Computed values

Calculations on vanadium (V, which isn't a vacancy) on Si's site in 4H-SiC (P63mc) (on the quasi-cubic site of Si, net spin 0 μB at charge +1 and 1 μB at charge 0) with r2SCAN meta-GGA (remark: such values missed their lab check) yield a spectral width of the emission at T = 0 K (e⁻ capture, initial q = +1) of 0.40 eV and an emission FWHM at 0 K for hole capture in charge state 0 of 0.39 eV.
With HISS, we obtain for Bi incorporated on the Si sublattice in beta-N4Si3 (net spin 1 μB at charge 0 and 0 μB at charge -1, in a metastable form at charge -1) (remark: one charge is never the lowest (negative U); such values missed their lab check) a spectral width of the emission at T = 0 K (e⁻ capture, initial q = 0) of 0.48 eV and an emission FWHM at 0 K for hole capture in charge state -1 of 0.50 eV.
With r2SCAN meta-GGA, we obtain for a B interstitial defect in monoclinic HfO2 (net spin 0 μB at charge +1 and 1 μB at charge 0) (remark: one charge is never the lowest (negative U); the host also self-traps holes; such values missed their lab check) an emission FWHM at 0 K for hole capture in charge state 0 of 0.62 eV.
Calculations on C on Ge's site next to a vacancy of Ge in diamond-cubic Ge (Fd-3m) (net spin 2 μB at charge -2 and 1 μB at charge -3) with HSE06 hybrid DFT (remark: the spin is unsure; less sure for a partly filled level; depends on the cell's size; such values missed their lab check) yield a spectral width of the emission at T = 0 K (e⁻ capture, initial q = -2) of 0.07 eV and an emission FWHM at 0 K for hole capture in charge state -3 of 0.06 eV.
Calculations on Sb incorporated on the Al sublattice in alpha-Al2O3 (net spin 1 μB at charge -1 and 0 μB at charge -2) with DD-r2SCAN (remark: such values missed their lab check) yield an emission FWHM at 0 K for hole capture in charge state -2 of 0.69 eV.
With HSE06 hybrid DFT, we obtain for a H interstitial defect in C (Fd-3m) (net spin 1 μB at charge 0 and 0 μB at charge -1) (remark: such values missed their lab check) a spectral width of the emission at T = 0 K (e⁻ capture, initial q = 0) of 0.29 eV and an emission FWHM at 0 K for hole capture in charge state -1 of 0.26 eV.
Calculations on N on the Ga site in GaN (gallium nitride) (net spin 1 μB at charge +3 and 0 μB at charge +2) with HSE06 hybrid DFT (remark: such values missed their lab check) yield a spectral width of the emission at T = 0 K (e⁻ capture, initial q = +3) of 0.43 eV.
With HISS, we obtain for S on Si's site next to Sn on Si's site in diamond cubic Si (Fd-3m) (net spin 1 μB at charge +1 and 0 μB at charge 0) (remark: such values missed their lab check) a spectral width of the emission at T = 0 K (e⁻ capture, initial q = +1) of 0.05 eV and an emission FWHM at 0 K for hole capture in charge state 0 of 0.06 eV.